1. orthorhombic ZrMoSiGe (Pmmm, no. 47): rev-vdW-DF2 V/N 16.8 A^3/atom
2. ZrN (P63/mmc): r²SCAN+rVV10 (remark: doubtful: it includes the strain energy of another functional's geometry) E_form -2.03 eV/atom [experiment: ZrN (Fm-3m): formation enthalpy = -87 kcal/mol (298 K)]
3. rhombohedral Ag2Ni3SbO8 (R-3m, no. 166), 12 GPa: LDA magnetization M 0.21 μB per atom
4. Th2Zn17-type Th2Co17, +3% uniaxial strain parallel to [11-20]: PBEsol DOS within ~0.4 eV of E_F 1.236 states/eV per atom, spin polarization near the Fermi level -59.03 %, largest local spin magnetic moment μ_spin 1.609 μ_B, energy relative to the unstrained structure 7.271 meV atom⁻¹, uniaxial stress (tension positive) 6.267 GPa